Relaxed structures from a DFT study of one Cs atom on free-standing monolayer 1T-HfSe2 with two Se vacancies, one in each face and as close as they can be

They can include metastable forms and reference structures, such as a clean host or a free molecule. Learned potentials proposed many of the starting structures, and made any amorphous part.

A slab (CsHf16Se30, net moment 1 μB), relaxed in r2SCAN+rVV10:
47
Lattice="15.019 0 0 -7.5095 13.0068 0 0 0 17" pbc="T T F"
Se 0.892 2.674 5.951
Se 4.824 2.787 5.963
Se -0.988 5.945 6.012
Se 2.866 5.969 6.026
Se -2.857 9.182 6.013
Se -4.751 12.446 5.951
Se -0.909 12.508 6.027
Se 8.485 2.728 6.137
Se 12.166 2.69 6.059
Se 10.284 5.94 6.085
Se 6.603 5.988 6.137
Se 0.943 9.218 6.054
Se 8.41 9.195 6.059
Se 4.714 9.289 6.175
Se 2.889 12.448 6.175
Hf 2.957 1.71 7.284
Hf -0.982 1.786 7.525
Hf 0.942 4.918 7.514
Hf -6.457 11.267 7.526
Hf -2.782 11.367 7.514
Hf 12.156 4.928 7.635
Hf -0.96 8.119 7.555
Hf 2.765 8.065 7.613
Hf 10.343 8.067 7.635
Hf 0.856 11.372 7.613
Hf 6.622 1.649 7.67
Hf 10.305 1.64 7.722
Hf 4.737 4.915 7.669
Hf 6.57 8.108 7.722
Hf 8.452 4.882 7.754
Hf 4.447 11.241 7.888
Se 12.38 0.532 9.139
Se 4.546 0.553 9.072
Se 2.749 3.664 9.072
Se 6.648 10.459 9.14
Se 8.418 0.514 9.247
Se -0.88 3.741 9.152
Se 0.899 6.995 9.156
Se 4.652 7.037 9.247
Se -2.803 7.056 9.209
Se -1.004 10.292 9.156
Se -4.712 10.378 9.152
Se 6.54 3.778 9.257
Se 10.365 3.796 9.276
Se 8.467 7.082 9.276
Se 2.671 10.216 9.325
Cs 1.227 0.716 11.049

A slab (CsHf16Se30, net moment 1 μB), relaxed in r2SCAN+rVV10:
47
Lattice="15.019 0 0 -7.5095 13.0068 0 0 0 17" pbc="T T F"
Se 4.824 2.787 5.978
Se 0.859 2.61 6.094
Se 12.063 2.735 6.053
Se -1.013 5.94 6.101
Se 2.806 5.94 6.073
Se 10.236 5.912 6.109
Se 8.398 9.083 6.053
Se -2.874 9.163 6.101
Se 0.891 9.188 6.125
Se -4.82 12.449 6.093
Se -0.964 12.471 6.073
Se 8.434 2.707 6.182
Se 6.56 5.954 6.183
Se 4.651 9.247 6.226
Se 2.822 12.415 6.226
Hf 3.018 1.744 7.343
Hf 13.883 1.941 7.581
Hf 0.91 4.911 7.608
Hf -0.998 8.098 7.646
Hf 8.621 11.057 7.581
Hf -2.803 11.343 7.608
Hf 6.608 1.622 7.733
Hf 4.707 4.915 7.733
Hf 12.096 4.95 7.701
Hf 2.731 8.031 7.676
Hf 10.333 8.005 7.701
Hf 0.809 11.36 7.676
Hf 10.253 1.625 7.75
Hf 8.421 4.864 7.8
Hf 6.531 8.071 7.75
Hf 4.359 11.191 7.931
Se 12.37 0.502 9.118
Se 4.538 0.551 9.137
Se 2.744 3.658 9.137
Se 6.619 10.467 9.117
Se 0.877 6.986 9.235
Se -1.023 10.278 9.235
Se 8.406 0.514 9.323
Se -0.935 3.79 9.273
Se 6.521 3.767 9.32
Se 10.315 3.773 9.316
Se -2.825 7.043 9.316
Se 4.647 7.027 9.323
Se 8.423 7.05 9.316
Se -4.696 10.306 9.273
Se 2.63 10.192 9.414
Cs 1.135 0.656 11.022
